[DFT (PBEsol)] GaScO3 in R-3c: volume per atom = 11.5 Å^3/atom